Within PBE+U, CoAg2F5 (C2/c) is found to have a net magnetization of 0.00 Bohr magnetons per atom.

TiSSe (P-6m2) was studied in r2SCAN+rVV10 (remark: doubtful), where its density of states N(E) averaged over approximately EF ± 0.2 eV equals 0.251 states/eV per atom.

tungsten phosphide (WP) (P-6m2) (biaxially strained by +3% in the (0001) plane) was studied in GGA-PBEsol (remark: without LO-TO splitting), where its highest-frequency Γ mode without LO–TO splitting equals 391 cm^-1.

FeAlBi2O6 (R3) was studied in GGA-PBEsol (remark: not the ground state), where its min. optical phonon freq. at Γ (imag. as negative) equals 87.31 cm^-1.